Ta3Al2 (space group P4132, No. 213) was studied in DFT-r2SCAN, where its electrons per atom (filled shells, Ta 5d) equals 4.1, its band centre from the Fermi level (filled shells, Ta 5d) equals -1.99 eV, its electrons per atom (filled shells, Al 3p) equals 2.4 and its band centre from the Fermi level (filled shells, Al 3p) equals -3.46 eV.
Within DFT-r2SCAN, La6RhAu3 (space group P21/c, No. 14) is found to have an electrons per atom (filled shells, La 5d) of 2.1, a band centre from the Fermi level (filled shells, La 5d) of -1.81 eV, an electrons per atom (filled shells, La 4f) of 0.2, a band centre from the Fermi level (filled shells, La 4f) of -2.09 eV, an electrons per atom (filled shells, Rh 4d) of 8.3 and a band centre from the Fermi level (filled shells, Rh 4d) of -3.08 eV.
Cu4PdS4 (space group I-42m) was studied in DFT-r2SCAN, where its electrons per atom (filled shells, Cu 3d) equals 9.6, its band centre from the Fermi level (filled shells, Cu 3d) equals -2.73 eV, its electrons per atom (filled shells, Pd 4d) equals 9.1, its band centre from the Fermi level (filled shells, Pd 4d) equals -3.29 eV, its electrons per atom (filled shells, S 3p) equals 4.8 and its band centre from the Fermi level (filled shells, S 3p) equals -4.06 eV.
Within DFT-r2SCAN, Ta2Ni9Ge (space group P4/mmm, No. 123) is found to have an electrons per atom (filled shells, Ta 5d) of 4.1, a band centre from the Fermi level (filled shells, Ta 5d) of -4.16 eV, an electrons per atom (filled shells, Ni 3d) of 8.8, a band centre from the Fermi level (filled shells, Ni 3d) of -2.73 eV, an electrons per atom (filled shells, Ge 4s) of 1.5 and a band centre from the Fermi level (filled shells, Ge 4s) of -10.10 eV.